Fe2Sb2O7 in C2/m, on the lattice of Fe2As2O7 by CHGNet 0.3.0 (machine-learned potential) (remark: doubtful: it relaxed to a cell whose proportions differ from the given one's by over 8%; without LO-TO splitting) => highest zone-center phonon 856 cm-1
SAt in P-1, triclinic, using the SeAt cell parameters by r2SCAN+D3(BJ) (remark: without LO-TO splitting) => highest zone-center phonon 444 cm-1
zinc-blende CdSe in F-43m, cubic, -3% (110) biaxial strain by PBEsol (remark: without LO-TO splitting) => highest zone-center phonon 176 cm-1 [experiment: unstrained CdSe (zincblende, F-43m): zone-centre TO phonon 169 cm⁻¹ (300 K)]
Sb$_{2}$S$_{2}$Se in R-3m, rhombohedral, under 4.5 GPa by LDA (remark: without LO-TO splitting) => highest zone-center phonon 295 cm-1
CsBaF$_{3}$ in R3c, rhombohedral, using the FrBaF$_{3}$ cell parameters by PBEsol (remark: without LO-TO splitting) => highest zone-center phonon 364 cm-1
KNaCu$_{2}$Se$_{2}$ in P-3m1, trigonal, -3% biaxial strain in (0001), no Poisson relaxation by r²SCAN (remark: without LO-TO splitting) => highest zone-center phonon 246 cm-1
Si$_{2}$Ge$_{3}$C in Imm2, orthorhombic, [010]–[100] shear strain: +0.75% by MACE-MPA-0 (machine-learned potential) (remark: without LO-TO splitting) => highest zone-center phonon 485 cm-1
Ni$_{2}$Ge$_{2}$STe$_{3}$ in R3m, rhombohedral, using the Pb$_{2}$Ge$_{2}$STe$_{3}$ cell parameters by PBEsol (remark: without LO-TO splitting) => highest zone-center phonon 171 cm-1
La$_{2}$MgZnN in P4/mmm, tetragonal, under 1.5 GPa by r²SCAN (remark: without LO-TO splitting) => highest zone-center phonon 543 cm-1
BaSrF$_{2}$ in R-3m, rhombohedral, +3% biaxial strain in (0001), no Poisson relaxation by r²SCAN (remark: without LO-TO splitting) => highest zone-center phonon 271 cm-1
InGeAsS in P3m1, trigonal by PET-OMAD-S+D3(BJ) (machine-learned potential) (remark: without LO-TO splitting) => highest zone-center phonon 287 cm-1
In$_{2}$Ga$_{3}$N$_{4}$Sb in R3m, rhombohedral by r²SCAN (remark: without LO-TO splitting) => highest zone-center phonon 709 cm-1
VNi in Cmmm, orthorhombic, using the VRh cell parameters by HSE06 (remark: without LO-TO splitting) => highest zone-center phonon 239 cm-1
In$_{2}$Ga$_{2}$Al$_{3}$Sb$_{7}$ in R3m, rhombohedral by PBEsol (remark: without LO-TO splitting) => highest zone-center phonon 320 cm-1
SrSiF$_{6}$ in Fm-3m, cubic by r²SCAN (remark: without LO-TO splitting) => highest zone-center phonon 715 cm-1
LiCu3TiTe4 in P-43m by PET-MAD-S 1.6 (machine-learned potential) (remark: without LO-TO splitting) => highest zone-center phonon 311 cm-1